Simulation summary

| Formula | Space group | Functional | Width of the hyperbolic region [eV] | avg. Im ε_inter for λ from 800 to 2500 nm |
|---|---|---|---|---|
| Mg2RhHg2 | I4/mmm, tetragonal | DFT (r2SCAN) | 0.00 | 36 |
| Mg2IrAl | P6_3/mmc, hexagonal | DFT (r2SCAN) | 0.00 | 23 |
| Y2AgAl | P4/mmm | DFT (r2SCAN) | 0.00 | 25 |
| ScNiGa | C2/m, monoclinic | DFT (r2SCAN) | 0.00 | 35 |
| CuSn | Pnma, orthorhombic | DFT (r2SCAN) | 0.00 | 54 |
| Ag3IF3 | C2/m, monoclinic | DFT (r2SCAN) | 1.21 | 4.8 |
| Sr2Pd6Ge | P-3m1, trigonal | DFT (r2SCAN) | 0.00 | 26 |
| Ca2Cu7Al3 | P2/m | DFT (r2SCAN) | 0.00 | 36 |